{"compound": "Mo(PF3)4 surface species on a Mo5Si3(110) slab with silicon termination", "method": "rev-vdW-DF2", "remark": "some starts fell apart, so it may be short-lived", "nearest surface Si distance from adsorbate Mo [Å]": 2.50, "d_min(Mo_ads-Mo_surf) [Å]": 3.25, "d_max(Mo-P) within the adsorbate [Å]": 2.36, "d_max(F-P) within the adsorbate [Å]": 1.60}
{"compound": "electron-impact ion-pair formation from gas-phase AlH3(OH2) giving AlH2(OH2)⁺ and H⁻", "method": "ωB97M-V//ωB97X-D3(BJ)", "remark": "not checked against measurements", "E_th (thermochemical, 0 K) [eV]": 8.49}
{"compound": "initially clean amorphous InGaZnO4 with 6.0 O atoms per nm² each replaced by 2 F", "system": "removal of one surface atom as InF3(g), in-plane supercell area: 1.16 nm2", "method": "RPBE//r²SCAN+rVV10", "remark": "not checked against measurements; an upper bound; one patch of a glass that a learned potential made", "E_removal (easiest site found, any ligands from the surface) [eV]": 3.52}
{"compound": "tungsten trioxide (WO3)", "space_group": "P2_1/c", "system": "Cl_O, 4e Wyckoff site, 2 W neighbours, mean distance 1.97 Å", "method": "DFT-r2SCAN", "r_min(Cl–W), charge state q = +1 [Å]": 2.37, "chlorine displacement from the lattice site in the +1 charge state [Å]": 0.59}
{"compound": "amorphous In-Ga-Zn oxide (In:Ga:Zn = 3:1:2)", "system": "Ga atom (bonded to 4 O; 2.90 Å from the defect) at an O vacancy holding one H (charge +1; as H on metal; the missing O was bonded to 1 In, 1 Ga and 2 Zn; nearest metals Zn at 2.0 Å, Zn at 2.0 Å, In at 2.5 Å, Ga at 2.9 Å and Ga at 3.2 Å)", "method": "HSE06 on r²SCAN geometries", "remark": "such values missed their lab check; a learned potential made the glass", "⁷¹Ga C_Q [MHz]": 20.9}
{"compound": "diplatinum silicide (Pt2Si)", "space_group": "I4/mmm", "system": "Pt_i", "method": "DFT-PBEsol", "remark": "not checked against measurements", "defect formation energy (effective), E_f^eff, for the on-stoichiometry crystal at 300 °C [eV]": 2.48}
{"compound": "CH3C(O)O(ads) → CH3CO(ads) + O(ads) on the Rh(111) surface", "method": "optB88-vdW//rev-vdW-DF2", "remark": "not checked against measurements", "surface reaction energy ΔE, each adsorbate in its own cell [eV]": 0.25}
{"compound": "MgCp2 adsorbed on Si(111), with one H on each top Si atom", "system": "molecularly adsorbed at 0.87 per nm²", "method": "r²SCAN+rVV10", "net atoms-in-molecules (Bader) charge on the adsorbate [e]": -0.01, "change in vacuum level on adsorption [eV]": -0.08}
{"compound": "4H-silicon carbide", "space_group": "P6_3mc", "system": "Ta_i, 4H polytype, charge -1, atom: Ta with 6 C at 2.21 to 2.38 Å and 6 Si at 2.27 to 2.41 Å, part of the defect", "method": "PBEsol ΔSCF on r²SCAN geometries", "remark": "such values missed their lab check, which had only other elements; the frozen core may make Ta's shifts 10 to 20% too large; less sure, as charge may have moved towards the hole", "ΔE_B(Ta 4f) relative to Ta_Si (q = +1) [eV]": -4.12}
{"compound": "3-hexyne adsorbed on amorphous SiO2 with 4.1 OH per nm²", "system": "molecularly adsorbed at 0.69 per nm²", "method": "rev-vdW-DF2//r²SCAN+rVV10", "remark": "the same calculation in r2SCAN+rVV10 missed its lab check; one small patch, and a learned potential made the glass; the surface is metastable, as it has a lower form", "E_ad (negative values indicate attraction to the surface) [eV]": -0.84}
{"compound": "transition state of the gas-phase protolysis CoCp(CO)2 + N2H4 → Co(NH2NH)(CO)2 + CpH", "system": "on the S = 0 spin surface", "method": "ωB97X-D3(BJ)", "unsigned imaginary frequency ν_i [cm^-1]": 1391, "sum of Hirshfeld charges on the atoms of the first reactant [e]": -0.33}
{"compound": "Al7ScN8", "space_group": "Cm", "system": "P_i, ordered phase of the alloy", "method": "DFT-HSE06", "remark": "a lower state may be missing; the guest may have taken a host atom's site; an unsure finite-size correction; the host's gap may be too narrow; this method missed its lab check", "charge-state transition level (+5/+3) referenced to the VBM [eV]": 1.33, "charge-state transition level (+5/+3) under the CBM [eV]": 4.05}